KInCl$_3$ (potassium indium chloride) (R$\bar{3}$, no. 148), Pb-on-In substitution (site 2 of 2), 25% Pb | SOGGA (remark: doubtful: the moment doesn't fit the electron count, so bands are partly filled on this k-mesh) | net spin magnetic moment per cell: 0.557 Bohr magnetons | maximum local spin moment: 0.171 Bohr magnetons
V-Mo-Pt compound VMoPt$_{14}$ (P4/mmm, no. 123), neutral vacant Pt site (site 1 of 5), 32-atom cell | GGA-PBEsol (remark: doubtful) | net spin magnetic moment per cell: 0.000 Bohr magnetons
AsIn$_4$NP$_2$ (P1, no. 1), Pb-on-In substitution (site 3 of 4), 1 in 16 | GGA-PBEsol (remark: doubtful) | net spin magnetic moment per cell: 0.318 Bohr magnetons | maximum local spin moment: 0.053 Bohr magnetons
L12 Pd3Sn (Pm-3m), Mo substituting for Sn, 1 in 8 | r²SCAN (remark: doubtful: the moment doesn't fit the electron count, so bands are partly filled on this k-mesh) | net spin magnetic moment per cell: 1.711 Bohr magnetons | maximum local spin moment: 1.367 Bohr magnetons